formula & space group & functional & result \\
\hline
YMnInSe3 & Cmcm & r2SCAN+rVV10 & distance to the next valence band of its spin 0.21 eV \\
TcSc$_{3}$K$_{3}$O$_{8}$ & R$\bar{3}$m, rhombohedral & r2SCAN & distance to the next valence band of its spin 0.09 eV \\
Mn2HfF8 & C2/m & r2SCAN+U & distance to the next valence band of its spin 0.14 eV \\
PuLaNa$_{2}$O$_{6}$ & P2$_{1}$/c, monoclinic & r2SCAN & distance to the next valence band of its spin 0.00 eV \\
C14H26AuF6N10Ni2O4P & P-1 & r2SCAN+rVV10 & distance to the next valence band of its spin 0.15 eV \\
MgMnB2O5 & P-1 & r2SCAN+U & distance to the next valence band of its spin 0.01 eV \\
ZrCoTlS$_{3}$ & P2$_{1}$/m, monoclinic & r2SCAN & distance to the next valence band of its spin 0.00 eV \\
CrCo$_{2}$NaF$_{8}$ & Cmmm, orthorhombic & r2SCAN+U & distance to the next valence band of its spin 0.04 eV \\
CoBa$_{2}$F$_{6}$ & P$\bar{1}$, triclinic & r2SCAN+U & distance to the next valence band of its spin 0.09 eV; distance to the valence top of the other spin 0.00 eV \\
FeCuI$_{2}$Cl$_{2}$ & P1, triclinic & r2SCAN+U+rVV10 & distance to the next valence band of its spin 0.03 eV \\
Ba2La2CoTe2O12 & R-3 & r2SCAN+U & distance to the next valence band of its spin 0.01 eV \\
MnYFrSe$_{3}$ & Cmcm, orthorhombic & r2SCAN+rVV10 & distance to the next valence band of its spin 0.00 eV \\
NiSe$_{2}$O$_{5}$ (nickel diselenite) & C2/c, monoclinic & r2SCAN+U & distance to the next valence band of its spin 0.06 eV \\
In$_{2}$MnBr$_{4}$ & Fddd, orthorhombic & r2SCAN+U+rVV10 & distance to the next valence band of its spin 0.00 eV \\
NaFe2Cl6 & C2 & r2SCAN+U+rVV10 & distance to the next valence band of its spin 0.76 eV \\
Ti$_{3}$Fe$_{2}$P$_{6}$O$_{24}$Te & P1, triclinic & r2SCAN+U & distance to the next valence band of its spin 0.15 eV; distance to the valence top of the other spin 1.97 eV \\